| compound | symmetry | method | formation energy calculated with a machine-learned force field (MLFF) [eV atom⁻¹] | energy above the convex hull of other compositions from a machine-learning potential [meV/atom] | machine-learned force field (MLFF) pressure in the DFT-optimised unit cell [GPa] |
|---|---|---|---|---|---|
| CaPd5 | P6/mmm | the learned potential PET-MAD (at r2SCAN's structures) | -0.380 | 0.0 | 0.0 |